- MgSiO3 in R32: PBE calculated energy gap 5.15 eV; vs lab value: MgSiO3 (enstatite, Pbca): band gap = 8.8 eV (300 K, normal-incidence specular reflectance)